When a complex of a silicon-for-boron substitution and a boron vacancy (Si_B–V_B) in c-BN (charge -1, spin 1/2, about Cs symmetry, nucleus: B with 4 N at 1.52 to 1.58 Å, 1.52 Å from the atom with the most spin, mean of 2 alike) is calculated with r2SCAN on HSE06 geometries, the e²qQ/h for ¹¹B is 0.45 MHz and the spin-up minus spin-down electron count in the atom's Voronoi cell is -0.009 electrons.